DFT-PBEsol predicts that an As atom occupying a Se lattice site in orthorhombic BaYAgS2Se (Cmcm) (1 in every 6 substituted) (remark: doubtful) has a total spin magnetic moment of the cell of 0.259 μ_B and a maximum local spin moment of 0.070 μ_B.

DFT-PBEsol gives the (10-11) face of rhombohedral Mo6Ni7 (R-3m) (t_film = 4.0 Å) a calculated band gap of 0.00 eV.

r2SCAN+rVV10 gives Ge substituting for In in InGa5S6 (P3m1) (1 in 4) (remark: doubtful: the moment doesn't fit the electron count, so bands are partly filled on this k-mesh) a total spin magnetic moment of the cell of 0.556 μ_B and a maximum local spin moment of 0.099 μ_B.

PET-OMAD-S (machine-learned potential) predicts that a neutral Pt-on-Hf antisite in Hf3PtAl3Ge2 (P31m) (27-atom cell, from the pure elements) has a formation energy E_f of 0.85 eV.